Calculated properties

- monoclinic HfO₂ (space group P2₁/c, no. 14), Ti_Hf–Y_Hf pair, charge 0, spin 1/2, about C1 symmetry, nucleus: Ti with 6 O at 1.84 to 2.15 Å, part of the defect, 2.79 Å from the atom with the most spin: hybrid DFT (HSE06) (remark: transition-metal guests' couplings missed their lab check; a lower, rearranged state exists) ⁴⁷Ti principal hyperfine coupling constant (smallest in magnitude) 1.39 MHz, principal value of A(⁴⁷Ti) with the second-largest magnitude 1.49 MHz, ⁴⁷Ti hyperfine matrix eigenvalue with the largest absolute value 1.68 MHz, core-polarization contribution to the ⁴⁷Ti isotropic hyperfine coupling -1.14 MHz
- InGaZnO₄ glass, reaction Ga-O + NH3 → Ga-NH2 + H-O of one molecule with one Ga-O bond, for cleavage of one typical Ga–O bond of length 1.84 Å, Ga center bound to 4 O, departing O bound to 2 Ga and 1 Zn, angles at O of 115° and 122° to the bond: r2SCAN on r2SCAN+rVV10 geometries (remark: the same calculation in r2SCAN+rVV10 missed its lab check on reaction energies; a learned potential made the glass; other bonds change too; the search is unsure in glasses with a metal; the attacked bond doesn't fully break; includes a lasting rearrangement of the glass) product-state energy with the free molecule plus empty glass as the zero of energy (negative = more stable) 1.81 eV
- monoclinic ZrO2 (space group P21/c), Cl on O's site next to Sc on Zr's site, charge -1, spin 1/2, on the O site with 3 Zr at a mean 2.09 Å, about C1 symmetry, nucleus: Zr with 7 O at 2.05 to 2.30 Å, 3.29 Å from the atom with the most spin: DD-PBE0 on HSE06 geometries (remark: not checked against measurements) ⁹¹Zr nuclear quadrupole coupling constant (NQCC) -21.1 MHz
- ordered Hf₀.₅Zr₀.₅O₂ (space group Pc, no. 7), Sr_Hf–Ti_Hf pair, atomically ordered alloy, global-minimum geometry for each charge state q: DD-r2SCAN (remark: not checked against measurements) ΔV_rel (q = -2, EF = EV) 11.8 Å^3, relaxation volume in charge state -2 with the Fermi level at the conduction band minimum 7.5 Å^3, formation energy shift per percent of tensile biaxial (001) strain, q = -2, at EF = EV -199 meV/%, formation energy change per unit tensile strain under [100] uniaxial stress, q = -2, EF at the valence band maximum -33 meV/%
- α-cristobalite SiO2(101) with 4.9 single silanols per nm², B atom (in a molecule with no bond to the surface; bonded to 3 N) of intact adsorbed B(NMe2)3, coverage 0.61 per nm²: r2SCAN+rVV10 shortest B-N bond distance 1.44 Å, maximum B–N bond length 1.46 Å, perpendicular height above the outermost heavy atom of the adsorbate-free substrate 2.4 Å
- bare Ru(0001), Cl atom (bonded to Ta, and to 2 Ru of the surface; one of 2 alike) of intact adsorbed TaCl5, coverage 0.99 per nm²: RPBE ΔSCF on r2SCAN+rVV10 geometries (remark: not checked against measurements) ΔEB(Cl 2p3/2) + Φ(adsorbate-free surface), relative to the average over 5 Cl bonded to Ta in gaseous TaCl₅ -2.00 eV
- beta-Ga₂O₃ (space group C2/m, no. 12), Cd_Ga, Ga site with O coordination number 6 and average bond distance 2.00 Å, supercell moment 1 μB for charge 0, 0 μB for charge -1: DFT (r2SCAN) (remark: the host also self-traps holes; such energies were too low in their lab check) vertical photoionisation energy for hole release from charge state 0 1.08 eV
- amorphous indium gallium zinc oxide with an atomic ratio of In:Ga:Zn = 1:1:4, H atom (neighbours In at 1.78 Å (which has 4 O), In at 2.10 Å (4 O), Zn at 2.19 Å (4 O); nearest O at 2.28 and 2.66 Å) at an O vacancy holding two H (charge 0; as two H on metals; the missing O was bonded to 1 In, 1 Ga and 2 Zn; nearest metals Ga at 1.8 Å, Zn at 2.1 Å, In at 2.4 Å, Zn at 2.6 Å and Ga at 3.3 Å): DFT (r2SCAN) (remark: such values missed their lab check, which had only other elements; a learned potential made the glass) NQCC C_Q for ²H 0.047 MHz, asymmetry ηQ of the quadrupole coupling tensor 0.57
- CaF₂ (space group Fm3̄m, no. 225), migration of the tin interstitial, path: the lowest for long-range travel, charge 0: DD-r2SCAN (remark: depends on the cell's size; not checked against measurements) activation energy for migration 1.22 eV
- c-Si, Bi_Si–V_Si pair, charge 0, spin 1/2, about Cs symmetry, nucleus: Si with 3 Si at 2.34 to 2.36 Å, with the most spin, mean of 2 alike: hybrid DFT (HSE06) (remark: the ground state is unsure; may be spin-contaminated) N↑ − N↓ in the atom's Voronoi cell 0.465 electrons, s contribution to the site's PAW-sphere spin magnetisation 0.034 electrons, PAW-sphere p spin population of the atom 0.156 electrons, atomic d spin population ρd (PAW sphere) -0.001 electrons
- 4H-SiC, N_C–V_C pair, h and k C sites, moment 0 μB for q = +1 and 1 μB for q = 0, metastable structure for q = 0: DD-r2SCAN (remark: a lower electronic state was found; such values missed their lab check) vertical photoluminescence energy for electron capture at charge +1 0.60 eV, vertical defect-to-conduction-band transition energy, initial charge 0 1.94 eV, photon energy of vertical emission on hole capture at charge 0, if radiative 1.56 eV, vertical photoionisation energy for hole release from charge state +1 2.90 eV
- surface dissociation step CH₂NH₂* + * → CH₂NH* + H* on Al/Ru-terminated RuAl(110): r2SCAN+rVV10//rev-vdW-DF2 (remark: the same calculation in rev-vdW-DF2 missed its lab check; the slab's lower magnetic state isn't used) activation energy from the adsorbed reactant 1.00 eV
- amorphous InZnO_x (In/Zn = 5/1), O atom (bonded to 3 In and 1 Zn; 2.34 Å from the defect) at an O vacancy holding two H (charge +2; as one H on metal and a hydroxyl; the missing O was bonded to 3 In; nearest metals In at 2.0 Å, In at 2.1 Å, In at 2.3 Å, Zn at 3.4 Å and In at 3.6 Å): HSE06 on r2SCAN geometries (remark: such values missed their lab check; a learned potential made the glass; the sign means little, as η is near 1) ¹⁷O NMR quadrupolar coupling parameter C_Q 1.18 MHz
- reaction Al(CH3CH(CH2)CH3)2(Cp)* → Al(CH3CH(CH2)CH3)2* + (Cp)* on Al/Cu-terminated θ-CuAl2(101): r2SCAN+rVV10//rev-vdW-DF2 (remark: the same calculation in rev-vdW-DF2 missed its lab check; only an estimate, as no saddle converged) activation energy from the adsorbed reactant 0.38 eV, Ea,app (from the gas-phase reactant) -1.23 eV
- amorphous InGaO_x (In/Ga = 2/1), In atom (bonded to 6 O; 3.14 Å from the defect) at interstitial H (charge +1; as a hydroxyl; nearest metals Ga at 2.5 Å, In at 2.7 Å, In at 2.8 Å, Ga at 3.1 Å and In at 3.1 Å): HSE06 on r2SCAN geometries (remark: such values missed their lab check, which had only other elements; a learned potential made the glass; includes a lasting rearrangement of the glass) nuclear quadrupole interaction constant C_Q(¹¹⁵In) 330 MHz
- P substituting for Mo at the coincidence interface of tetragonal MoSi2(110) with N-terminated TiN(111), most stable site, one solute atom per 0.71 nm², matched at 4:9 surface cells, rotated by 0.1°, TiN strained by 0.9% and 0.6%: DFT (r2SCAN) (remark: an idealized interface, with no sites tried inside the TiN) minimum P-N distance from the solute 1.79 Å, minimum P-Si distance from the solute 2.33 Å, P solute charge from Bader analysis -0.19 e, V_Voronoi of the P solute 13.5 Å^3